Simulation summary

[GGA-PBEsol] tetragonal CaCdO6Si2 (P4/mmm), 1 + 1 superlattice: heat of formation = -2.43 eV/atom
[GGA-PBEsol] B2 AlPt: heat of formation = -0.94 eV/atom [experimental value: AlPt (P213): formation enthalpy -47.95 kcal/mol (298 K)]
[DFT-LDA] orthorhombic AgCuN4P2 (P222_1), 2 + 2 superlattice (remark: doubtful: it includes the strain energy of another functional's geometry): heat of formation = -0.49 eV/atom
[MS2] trigonal AsCuPZr2 (P3m1), 2 + 2 superlattice (remark: doubtful: it includes the strain energy of another functional's geometry): heat of formation = -0.98 eV/atom
[rev-vdW-DF2] Ge4SSe3 (Pm): heat of formation = -0.28 eV/atom
[PET-OMat-S (machine-learned potential)] triclinic La4S3Se3 (P-1), 2 + 2 superlattice: heat of formation = -2.06 eV/atom
[MACE-MPA-0 (machine-learned potential)] monoclinic Au2MnRhS4 (P2/c), 2 + 2 superlattice: heat of formation = -0.33 eV/atom
[PET-OMat-S (machine-learned potential)] Sc2TeSe (R3m): heat of formation = -1.39 eV/atom
[GGA-PBEsol] monoclinic Al2CaPd4Sr (P2_1/m), 2 + 2 superlattice: heat of formation = -0.73 eV/atom
[GGA-PBEsol] monoclinic CoGe4PdPt6 (Pm): heat of formation = -0.34 eV/atom
[PBEsol+D3] trigonal Bi2GaGe2InSe2 (P3m1), 2 + 2 superlattice (remark: doubtful: it includes the strain energy of another functional's geometry): heat of formation = -0.15 eV/atom
[SevenNet-0 (machine-learned potential)] tetragonal CoMnN2 (P-4m2), 2 + 2 superlattice: heat of formation = -0.15 eV/atom